gaseous SbH2Me (name: dihydrido(methyl)antimony) was studied in binary-encounter-Bethe (BEB) theory on G0W0 levels//ωB97X-D3(BJ) (remark: not checked against measurements), where its total electron-impact ionization cross section at 10 eV equals 0.172 Å², its total electron-impact ionization cross section at 12 eV equals 0.747 Å², its total electron-impact ionization cross section at 15 eV equals 2.15 Å², its total electron-impact ionization cross section at 20 eV equals 4.48 Å², its total electron-impact ionization cross section at 30 eV equals 7.35 Å² and its total electron-impact ionization cross section at 50 eV equals 9.04 Å². Within binary-encounter-Bethe (BEB) theory on G0W0 levels//ωB97X-D3(BJ), gaseous IrF2(NH2) (name: amidodifluoroiridium) (remark: not checked against measurements) is found to have a total electron-impact ionization cross section at 10 eV of 0.226 Å², a total electron-impact ionization cross section at 12 eV of 0.861 Å², a total electron-impact ionization cross section at 15 eV of 1.89 Å², a total electron-impact ionization cross section at 20 eV of 4.08 Å², a total electron-impact ionization cross section at 30 eV of 7.42 Å² and a total electron-impact ionization cross section at 50 eV of 10.4 Å². gaseous ScEt2(NH2) (name: amidodiethylscandium) was studied in binary-encounter-Bethe (BEB) theory on G0W0 levels//ωB97X-D3(BJ) (remark: not checked against measurements), where its total electron-impact ionization cross section at 10 eV equals 0.815 Å², its total electron-impact ionization cross section at 12 eV equals 1.87 Å², its total electron-impact ionization cross section at 15 eV equals 4.16 Å², its total electron-impact ionization cross section at 20 eV equals 8.65 Å², its total electron-impact ionization cross section at 30 eV equals 14.7 Å² and its total electron-impact ionization cross section at 50 eV equals 19.3 Å². gaseous VO(OMe)2 (name: dimethoxooxovanadium) was studied in binary-encounter-Bethe (BEB) theory on G0W0 levels//ωB97X-D3(BJ) (remark: not checked against measurements), where its total electron-impact ionization cross section at 10 eV equals 0.0475 Å², its total electron-impact ionization cross section at 12 eV equals 0.349 Å², its total electron-impact ionization cross section at 15 eV equals 1.69 Å², its total electron-impact ionization cross section at 20 eV equals 4.65 Å², its total electron-impact ionization cross section at 30 eV equals 9.15 Å² and its total electron-impact ionization cross section at 50 eV equals 13.3 Å². Within binary-encounter-Bethe (BEB) theory on G0W0 levels//ωB97X-D3(BJ), gaseous BMeI2 (name: diiodo(methyl)borane) (remark: not checked against measurements) is found to have a total electron-impact ionization cross section at 10 eV of 0.139 Å², a total electron-impact ionization cross section at 12 eV of 1.59 Å², a total electron-impact ionization cross section at 15 eV of 4.26 Å², a total electron-impact ionization cross section at 20 eV of 8.32 Å², a total electron-impact ionization cross section at 30 eV of 13.1 Å² and a total electron-impact ionization cross section at 50 eV of 16.0 Å². gaseous AlMe(NH2)2 (name: diamido(methyl)aluminium) was studied in binary-encounter-Bethe (BEB) theory on G0W0 levels//ωB97X-D3(BJ) (remark: not checked against measurements), where its total electron-impact ionization cross section at 10 eV equals 0.0743 Å², its total electron-impact ionization cross section at 12 eV equals 0.709 Å², its total electron-impact ionization cross section at 15 eV equals 2.02 Å², its total electron-impact ionization cross section at 20 eV equals 4.80 Å², its total electron-impact ionization cross section at 30 eV equals 8.58 Å² and its total electron-impact ionization cross section at 50 eV equals 11.5 Å². Within binary-encounter-Bethe (BEB) theory on G0W0 levels//ωB97X-D3(BJ), gaseous GaCl2(iPr-amd) (name: dichloro(N,N'-diisopropylacetamidinato)gallium) (remark: not checked against measurements) is found to have a total electron-impact ionization cross section at 10 eV of 0.194 Å², a total electron-impact ionization cross section at 12 eV of 1.05 Å², a total electron-impact ionization cross section at 15 eV of 4.68 Å², a total electron-impact ionization cross section at 20 eV of 12.7 Å², a total electron-impact ionization cross section at 30 eV of 24.1 Å² and a total electron-impact ionization cross section at 50 eV of 33.5 Å². gaseous Al(SiH3)3 (name: tris(silyl)aluminium) was studied in binary-encounter-Bethe (BEB) theory on G0W0 levels//ωB97X-D3(BJ) (remark: not checked against measurements), where its total electron-impact ionization cross section at 10 eV equals 0.266 Å², its total electron-impact ionization cross section at 12 eV equals 1.24 Å², its total electron-impact ionization cross section at 15 eV equals 4.39 Å², its total electron-impact ionization cross section at 20 eV equals 9.40 Å², its total electron-impact ionization cross section at 30 eV equals 15.3 Å² and its total electron-impact ionization cross section at 50 eV equals 18.3 Å². Within binary-encounter-Bethe (BEB) theory on G0W0 levels//ωB97X-D3(BJ), gaseous Ru(CO)4(PF3) (name: tetracarbonyl(trifluorophosphine)ruthenium) (remark: not checked against measurements) is found to have a total electron-impact ionization cross section at 10 eV of 0.368 Å², a total electron-impact ionization cross section at 12 eV of 1.12 Å², a total electron-impact ionization cross section at 15 eV of 2.33 Å², a total electron-impact ionization cross section at 20 eV of 5.85 Å², a total electron-impact ionization cross section at 30 eV of 13.0 Å² and a total electron-impact ionization cross section at 50 eV of 19.9 Å². gaseous GaHEt2 (name: diethylhydridogallium) was studied in binary-encounter-Bethe (BEB) theory on G0W0 levels//ωB97X-D3(BJ) (remark: not checked against measurements), where its total electron-impact ionization cross section at 10 eV equals 0.0893 Å², its total electron-impact ionization cross section at 12 eV equals 0.646 Å², its total electron-impact ionization cross section at 15 eV equals 2.30 Å², its total electron-impact ionization cross section at 20 eV equals 6.07 Å², its total electron-impact ionization cross section at 30 eV equals 11.3 Å² and its total electron-impact ionization cross section at 50 eV equals 15.3 Å². Within binary-encounter-Bethe (BEB) theory on G0W0 levels//ωB97X-D3(BJ), gaseous MoFCl (name: chlorofluoromolybdenum) (remark: not checked against measurements) is found to have a total electron-impact ionization cross section at 10 eV of 0.132 Å², a total electron-impact ionization cross section at 12 eV of 0.611 Å², a total electron-impact ionization cross section at 15 eV of 1.96 Å², a total electron-impact ionization cross section at 20 eV of 4.31 Å², a total electron-impact ionization cross section at 30 eV of 7.26 Å² and a total electron-impact ionization cross section at 50 eV of 9.56 Å². gaseous VCl3(NEt2) (name: trichloro(diethylamido)vanadium) was studied in binary-encounter-Bethe (BEB) theory on Hartree-Fock orbitals with an ωB97M-V threshold (remark: not checked against measurements; its ionization threshold is unsure), where its total electron-impact ionization cross section at 10 eV equals 0.0941 Å², its total electron-impact ionization cross section at 12 eV equals 0.352 Å², its total electron-impact ionization cross section at 15 eV equals 2.45 Å², its total electron-impact ionization cross section at 20 eV equals 7.55 Å², its total electron-impact ionization cross section at 30 eV equals 15.2 Å² and its total electron-impact ionization cross section at 50 eV equals 21.9 Å².